[CCSD(T)//ωB97X-D3(BJ)] the gas-phase dissociative ionization e⁻ + POI2 → PI2 + O⁺ + 2 e⁻ (remark: not checked against measurements): thermodynamic energy threshold E_thr at 0 K = 18.31 eV
[PBE0-D3(BJ)//ωB97X-D3(BJ)] gas-phase dissociative ionization e⁻ + LaCl3(NHMe2) → LaCl3 + HNMe2⁺ + 2 e⁻ (remark: not checked against measurements): thermodynamic energy threshold E_thr at 0 K = 9.46 eV
[PBE0-D3(BJ)//ωB97X-D3(BJ)] the gas-phase dissociative ionization e⁻ + Rh(Me-amd) → Rh⁺ + Me-amd + 2 e⁻, Me-amd: N,N'-dimethylacetamidinato (remark: not checked against measurements; a ground state's spin is unsure; an atom's spin-orbit lowering may be too small): thermodynamic energy threshold E_thr at 0 K = 10.27 eV
[PBE0-D3(BJ)//ωB97X-D3(BJ)] AsCl⁻ formation by electron attachment to gas-phase AsCl2 with loss of a neutral chlorine atom (remark: not checked against measurements): thermodynamic energy threshold E_thr at 0 K = 1.96 eV
[CCSD(T)//ωB97X-D3(BJ)] gas-phase reaction e + AlHI → AlI + H⁺ + 2e (remark: not checked against measurements): thermodynamic energy threshold E_thr at 0 K = 15.15 eV
[r2SCAN-D4//ωB97X-D3(BJ)] gas-phase dissociative ionization e⁻ + SnMe3(SMe) → SnMe3 + SMe⁺ + 2 e⁻ (remark: not checked against measurements): thermodynamic energy threshold E_thr at 0 K = 12.01 eV
[PBE0-D3(BJ)//ωB97X-D3(BJ)] gas-phase electron-impact dissociative ionization e + MnCl(CO)2 → MnCl(CO)⁺ + CO + 2e (remark: not checked against measurements): thermodynamic energy threshold E_thr at 0 K = 8.01 eV
[PBE0-D3(BJ)//ωB97X-D3(BJ)] gas-phase reaction e + SiH2FBr → SiH2F + Br⁺ + 2e (remark: not checked against measurements): thermodynamic energy threshold E_thr at 0 K = 15.81 eV
[CCSD(T)//ωB97X-D3(BJ)] the gas-phase ion-pair formation e⁻ + Sc(SH)2 → Sc(SH)⁺ + SH⁻ + e⁻ (remark: not checked against measurements): thermodynamic energy threshold E_thr at 0 K = 8.09 eV
[r2SCAN-D4//ωB97X-D3(BJ)] gas-phase ion-pair process e⁻ + Mg(CF3)2 → Mg(CF3)⁺ + CF3⁻ + e⁻ (remark: not checked against measurements): thermodynamic energy threshold E_thr at 0 K = 8.50 eV
[CCSD(T)//ωB97X-D3(BJ)] the gas-phase ion-pair formation e⁻ + InF(OH) → In(OH)⁺ + F⁻ + e⁻ (remark: not checked against measurements): thermodynamic energy threshold E_thr at 0 K = 8.62 eV
[PBE0-D3(BJ)//ωB97X-D3(BJ)] gas-phase electron-impact dissociative ionization e + MoClBr2 → MoBr2⁺ + Cl + 2e (remark: not checked against measurements): thermodynamic energy threshold E_thr at 0 K = 12.34 eV
[PBE0-D3(BJ)//ωB97X-D3(BJ)] gas-phase dissociative electron attachment e⁻ + ZrEt4 → ZrEt3⁻ + C2H5 (remark: not checked against measurements): thermodynamic energy threshold E_thr at 0 K = 2.46 eV
[PBE0-D3(BJ)//ωB97X-D3(BJ)] gas-phase reaction e + GaCl2(NH3) → GaCl(NH3) + Cl⁺ + 2e (remark: not checked against measurements): thermodynamic energy threshold E_thr at 0 K = 15.60 eV
[r2SCAN-D4//ωB97X-D3(BJ)] gas-phase dissociative electron attachment e⁻ + Zr(MeCp)Me(OMe) → ZrMe(OMe)⁻ + MeCp (remark: not checked against measurements): thermodynamic energy threshold E_thr at 0 K = 3.87 eV
[B2GP-PLYP-D3(BJ)//ωB97X-D3(BJ)] gas-phase ion-pair formation e⁻ + SnCl2(NMe2) → SnCl2⁻ + NMe2⁺ + e⁻ (remark: not checked against measurements; a ground state's spin is unsure; the ion is taken intact, though it has a lower isomer): thermodynamic energy threshold E_thr at 0 K = 8.31 eV
[B2GP-PLYP-D3(BJ)//ωB97X-D3(BJ)] gas-phase electron-impact dissociative ionization e + ZrF2(OH)2 → ZrF2(OH)⁺ + OH + 2e (remark: not checked against measurements): thermodynamic energy threshold E_thr at 0 K = 12.86 eV
[r2SCAN-D4//ωB97X-D3(BJ)] gas-phase ion-pair formation e⁻ + RhCp(OH2) → RhCp⁻ + H2O⁺ + e⁻ (remark: not checked against measurements): thermodynamic energy threshold E_thr at 0 K = 12.26 eV
[PBE0-D3(BJ)//ωB97X-D3(BJ)] electron-impact dissociative attachment of CFI gas forming CI and F⁻ (remark: not checked against measurements): thermodynamic energy threshold E_thr at 0 K = 1.68 eV
[PBE0-D3(BJ)//ωB97X-D3(BJ)] gas-phase ion-pair process e⁻ + Sb(OH)2 → Sb(OH)⁺ + OH⁻ + e⁻ (remark: not checked against measurements): thermodynamic energy threshold E_thr at 0 K = 9.75 eV
[B2GP-PLYP-D3(BJ)//ωB97X-D3(BJ)] gas-phase dissociative ionization e⁻ + GeCl3(OEt) → GeCl2(OEt) + Cl⁺ + 2 e⁻ (remark: not checked against measurements): thermodynamic energy threshold E_thr at 0 K = 16.76 eV
[PBE0-D3(BJ)//ωB97X-D3(BJ)] electron-impact dissociative attachment of SiCl2BrI gas forming SiCl2Br and I⁻ (remark: not checked against measurements): thermodynamic energy threshold E_thr at 0 K = 0.04 eV
[r2SCAN-D4//ωB97X-D3(BJ)] electron-impact dissociative attachment of CF3OO gas forming CF3O and O⁻, parent molecule: trifluoromethylperoxyl radical (remark: not checked against measurements): thermodynamic energy threshold E_thr at 0 K = 1.19 eV
[r2SCAN-D4//ωB97X-D3(BJ)] Co(CO)2⁻ formation by electron attachment to gas-phase CoI(CO)2 with loss of a neutral iodine atom (remark: not checked against measurements; a ground state's spin is unsure): thermodynamic energy threshold E_thr at 0 K = 1.71 eV